When Pt2NiLiO6 (C2/m) is calculated with r²SCAN+U shifted to the HSE06 gap, the n_∞ is 2.48, the electronic dielectric constant is 6.14, the index of refraction at 589 nm is 3.01, the long-wavelength birefringence is 0.603, the optical anisotropy Δn (589 nm) is 1.221 and the threshold energy for direct absorption of 1 per micrometer is 2.22 eV.